According to DFT (r2SCAN), Nb2CSb (P63/mmc) (at the lattice parameters of Nb2CAs) has an electronic DOS in a window of about ±0.2 eV centered on the Fermi energy of 0.340 states/eV per atom.